monoclinic HfO₂, Ru at an interstitial site, charge -1, spin 1/2, about C1 symmetry, nucleus: Hf with 7 O at 2.06 to 2.32 Å and 1 Ru at 2.68 Å, 2.68 Å from the atom with the most spin; DD-PBE0 on HSE06 geometries (remark: this charge is never the stable one); local spin population from Voronoi analysis: 0.015 electrons
zinc-blende GaP, phosphorus–gallium divacancy, charge -1, spin 1/2, about Cs symmetry, nucleus: Ga with 4 P at 2.36 to 2.38 Å, 3.73 Å from the atom with the most spin, mean of 2 alike; PBEsol on HSE06 geometries (remark: this charge is never the stable one); local spin population from Voronoi analysis: 0.009 electrons
c-Si, Ge–vacancy pair, charge +1, spin 1/2, about Cs symmetry, nucleus: Si with 3 Si at 2.34 Å, with the most spin; HSE06 (remark: sensitive to the k-mesh); local spin population from Voronoi analysis: 0.532 electrons; spin-up minus spin-down s occupation in the atom's PAW sphere: 0.040 electrons; spin-up minus spin-down p occupation in the atom's PAW sphere: 0.176 electrons; atomic d spin population ρ_d (PAW sphere): -0.002 electrons
β-Si₃N₄ (space group P6₃/m), vacant N site adjacent to Si-site Ti, charge -3, spin 1, on the N site with 3 Si at a mean 1.74 Å, about Cs symmetry, nucleus: Si with 4 N at 1.67 to 1.74 Å, 4.96 Å from the atom with the most spin, mean of 2 alike; DD-PBE0 on HSE06 geometries (remark: the ground state is unsure); local spin population from Voronoi analysis: 0.005 electrons
4H-SiC (space group P6₃mc), Si-site B adjacent to Si-site B, 4H polytype, charge -1, spin 1/2, on the hexagonal site of Si and the hexagonal site of Si, about C1 symmetry, nucleus: C with 4 Si at 1.88 to 1.89 Å, 2.95 Å from the atom with the most spin; r2SCAN on HSE06 geometries; local spin population from Voronoi analysis: 0.034 electrons
zinc-blende SiGe, H at an interstitial site adjacent to a vacant Si site, an ordered alloy, charge -1, spin 1, about C3v symmetry, nucleus: Ge with 4 Si at 2.40 Å, 4.06 Å from the atom with the most spin, mean of 3 alike; PBEsol on HSE06 geometries; local spin population from Voronoi analysis: 0.024 electrons
alpha-quartz SiO₂, Cu at an interstitial site adjacent to Si-site C, charge +2, spin 1/2, about C1 symmetry, nucleus: Cu with 3 O at 1.80 to 2.14 Å and 1 Si at 2.61 Å, part of the defect and with the most spin; r2SCAN on HSE06 geometries; local spin population from Voronoi analysis: 0.664 electrons
cassiterite (SnO₂), Sn-site Mg, charge 0, spin 1, about C2v symmetry, nucleus: Sn with 6 O at 1.99 to 2.18 Å, 2.18 Å from the atom with the most spin, mean of 2 alike; PBEsol on HSE06 geometries (remark: not a gapped ground state in this method); local spin population from Voronoi analysis: -0.007 electrons
zircon-type HfSiO₄, vacant Hf site, charge -3, spin 1/2, about Cs symmetry, nucleus: Si with 4 O at 1.58 to 1.66 Å, 3.24 Å from the atom with the most spin; HSE06 (remark: this charge is never the stable one); local spin population from Voronoi analysis: -0.001 electrons
diamond-cubic Ge (space group Fd3̄m), vacancy, at the measured lattice, charge -1, spin 1/2, about Cs symmetry, nucleus: Ge with 4 Ge at 2.45 to 2.47 Å, 4.2 Å from the atom with the most spin, mean of 2 alike; HSE06 (remark: probably depends on the cell's size; sensitive to the k-mesh); local spin population from Voronoi analysis: 0.036 electrons; spin-up minus spin-down s occupation in the atom's PAW sphere: 0.002 electrons; spin-up minus spin-down p occupation in the atom's PAW sphere: 0.021 electrons; atomic d spin population ρ_d (PAW sphere): 0.001 electrons